First-principles data

Calculations on a surface Si atom (bonded to H and 2 Si, and to Cl of the adsorbate; 0.1 Å above the adsorbate-free surface's top heavy atom) beside reacted ClF3 (split into Cl (on Si) and 3 × F (on Si)) on H-covered Si(100)-p(2×1) with all dimers doubly occupied (one H per dimer Si) (coverage 0.85 × 10¹⁴ cm⁻²) with r²SCAN ΔSCF on r²SCAN+rVV10 geometries (remark: other products may be lower) yield a Si 2p3/2 core-level binding energy (CLBE, from the surface's pre-adsorption vacuum level, aligned to one measured peak) of 104.97 eV, a silicon 2p3/2 core-electron binding energy shift (ΔCEBE) from the same level in the substrate of 1.12 eV, a Si 2p3/2 core-level shift excluding final-state screening, relative to the same line of the substrate of 0.60 eV and a Si 2p3/2 XPS shift due to final-state effects, measured from the substrate's own peak of 0.52 eV.